With DFT (r2SCAN), we obtain for VSi5C6 [P3m1] (remark: doubtful: it includes the strain energy of another functional's geometry) a formation energy of -0.22 eV atom⁻¹.

Calculations on tetragonal CsYSn2O6 [I-42m] with DFT (LDA) (remark: doubtful: it includes the strain energy of another functional's geometry) yield a formation energy of -2.15 eV atom⁻¹.

Calculations on trigonal ordered ZrS0.5Se1.5 [P3m1] with rev-vdW-DF2 yield a formation energy of -1.45 eV atom⁻¹.

With DFT (PBEsol), we obtain for monoclinic ordered CdS0.1Se0.9 [Cm] a formation energy of -0.57 eV atom⁻¹.

With rev-vdW-DF2, we obtain for Sn4SSeTe6 [P3m1] a formation energy of -0.07 eV atom⁻¹.

Calculations on rhombohedral GaBNP [R3m] with PBE+D3 yield a formation energy of -0.46 eV atom⁻¹.

Calculations on monoclinic SnPtS2Se2 [Pm] with PBE+D3(BJ) yield a formation energy of -0.44 eV atom⁻¹.

Calculations on BaCaCd4Sb4 [P2/m] with revPBE (remark: doubtful: it includes the strain energy of another functional's geometry) yield a formation energy of -0.51 eV atom⁻¹.

Calculations on rhombohedral Ga2CO [R-3m] with TPSS (remark: doubtful: it includes the strain energy of another functional's geometry) yield a formation energy of -0.27 eV atom⁻¹.

With vdW-DF2, we obtain for CoZrH3 [Cmcm] (spins ferromagnetic) (remark: doubtful) a formation energy of -0.39 eV atom⁻¹.

Calculations on cubic Ba2ZrTiO6 [Fm-3m] (R3m starting geometry) with r2SCAN+rVV10 (remark: doubtful: it includes the strain energy of another functional's geometry) yield a formation energy of -3.59 eV atom⁻¹.

With DFT (PBEsol), we obtain for cubic LuNiP [F-43m] a formation energy of -0.99 eV atom⁻¹.

Calculations on rhombohedral ordered InP0.5Sb0.5 [R3m] with DFT (PBEsol) yield a formation energy of -0.08 eV atom⁻¹.

Calculations on YIn3N4 [Pmmm] with DFT (PBE) (remark: doubtful: it includes the strain energy of another functional's geometry) yield a formation energy of -0.17 eV atom⁻¹.

With DFT (LDA), we obtain for GaAlAsSb [P3m1] a formation energy of -0.27 eV atom⁻¹.

With DFT (PBEsol), we obtain for tetragonal Fe2CoCu [I4/mmm] a formation energy of 0.09 eV atom⁻¹.